{"compound": "B-for-Si substitution at the Σ5 (310)[001] STGB of fluorite CoSi2", "system": "solute on the Si site 2.5 Å away from the interface plane, boundary area of 0.89 nm² per solute atom", "method": "r2SCAN", "remark": "not checked against measurements", "solute segregation energy, referenced to a substitutional site in bulk CoSi2 (negative values favour segregation) [eV]": -0.77}